Calculated properties

When trigonal WSiC2 in P3m1 ([11-20]–[1-100] shear strain: +1.5%) is calculated with DFT-PBEsol, the avg. NN distance rNN is 1.920 Å, the smallest first-neighbour distance of tungsten is 1.976 Å and the longest center-to-vertex distance in the W coordination polyhedron is 2.096 Å.
When rhombohedral Cs2NaCoF6 in R-3m (biaxially strained by +1% in the (0001) plane, cell otherwise fixed) is calculated with DFT-PBEsol, the avg. NN distance rNN is 2.207 Å, the smallest first-neighbour distance of fluorine is 1.930 Å and the longest center-to-vertex distance in the F coordination polyhedron is 1.940 Å.
We ran DFT-PBEsol on AuCu3Sn4 in C2/m (+1.5% shear strain between [010] and [100]) and found that its avg. NN distance rNN is 2.587 Å, its smallest first-neighbour distance of copper is 2.492 Å and its longest center-to-vertex distance in the Cu coordination polyhedron is 2.784 Å.
We ran DFT-PBE on orthorhombic SnSi3O8 in Cmmm (with the lattice vectors of SnGe3O8) and found that its avg. NN distance rNN is 1.884 Å and its average Si-site bond length (6 nearest neighbors) is 1.913 Å.